DFT results

| crystal | case | method | remark | activation barrier from the adsorbed reactant [eV] |
|---|---|---|---|---|
| Mo(321): cyclo[CCHCHCHCHCH]* → cyclo[CCCHCHCHCH]* + H* | - | RPBE//rev-vdW-DF2 | - | 0.51 |
| the reaction RhF3* → RhF2* + F* on Rh(111) | - | rev-vdW-DF2 | this method missed its lab check; the saddle is mainly another motion than the bond's breaking | 0.50 |
| reaction RuO(dmbd)* → RuO* + dmbd* on Ru(0001) | dmbd: 2,3-dimethylbutadiene | rev-vdW-DF2 | this method missed its lab check; the barrier may be too low, as DFT didn't follow the whole path; DFT didn't follow the whole path; an earlier saddle may be higher | 0.77 |
| reaction cyclo[CH(SiCl)CHCHCHCH]* → cyclo[CH(Si)CHCHCHCH]* + Cl* on Si-terminated C49-TiSi2(021) (axes a < c < b) | - | RPBE//rev-vdW-DF2 | - | 0.73 |